Computed values

formula; symmetry; case; theory; remark; work function [eV]
RhNb; -; (101)-oriented slab, ≈11-Å-thick layer; optB86b-vdW; -; 4.48
GdTe3; -; sheet; r2SCAN meta-GGA; -; 4.97
CuAu₃Hf₂; -; (110)-oriented slab, t ≈ 7 Å, outermost Au atoms replaced with Ag; BEEF-vdW; -; 4.62
RuNb₄(100) surface; C2/m; slab thickness = 12.9 Å; r²SCAN+SOC; -; 3.46
Cu₄Mg₂Ca; -; (100)-oriented slab, with a thickness of about 8 Å, orientation given in the ordered crystal's own axes; DFT (PBEsol); -; 3.92
Mn4RhCo3; I4/mmm; (100) surface, 4.0 Å film; PBEsol+SOC; -; 4.07
WZr₂Si₂(100) surface; P4/mbm; slab thickness = 13.3 Å; r2SCAN meta-GGA; -; 3.91
Cd₂Au₄Ca(100) surface; I4/mmm; slab thickness = 3.5 Å; v2-sregTM; -; 4.84
NiIr₃(100) surface; I4/mmm; slab thickness = 5.6 Å; HSE06 hybrid DFT; -; 5.33
PtAg2; P-3m1; (10-11) surface, 6.9 Å film; DFT-LDA; -; 4.94
OsPuB₄(010) surface; Cmmm; slab thickness = 9.4 Å; r2SCAN meta-GGA; not the ground state; 2.98
AlNi₂Pt₆; -; (001)-oriented slab, ca. 8 Å thick, in the ordered crystal's own setting, outermost Pt sites occupied by Ir; DFT (PBEsol); -; 5.28